B-doped wurtzite AlN with B on 16.7% of cation sites, (0001) thin film under -2% biaxial strain, one quasirandom Al40B8N48 supercell, monodomain state; r2SCAN+rVV10 (remark: not checked against measurements; linear only in small strains); piezoelectric modulus e31 -0.57 C m⁻²; piezoelectric modulus e15 -0.38 C m⁻²; effective thin-film piezoelectric coefficient e31,f -0.25 C m⁻²
polar orthorhombic ZrO2 (space group 29) with cation-site Al at 6.25% and compensating O vacancies on 1.56% of the O sublattice, (111) film, -1% biaxial strain, Zr30Al2O63 SQS cell, single domain, axis 1 = long axis, axis 3 ∥ P (fluorite reference); LDA (remark: not checked against measurements); piezoelectric modulus e31 0.44 C m⁻²; piezoelectric modulus e32 -3.40 C m⁻²; piezoelectric modulus e15 0.36 C m⁻²; piezoelectric modulus e24 1.12 C m⁻²